Computed values

niobium metal (Pm-3n) by r2SCAN => net magnetic moment μ 0.00 μ_B/atom